First-principles data

Q: What does HSE06 give for triclinic Sc₂Re₂BC₂ (space group P1)?
A: The cell volume per atom is 12.9 A^3/atom.

Task: estimate the PBEsol result for orthorhombic ordered NiGe₀.₅Si₀.₅ (space group Pmc2₁).
Answer: cell volume per atom 12.5 A^3/atom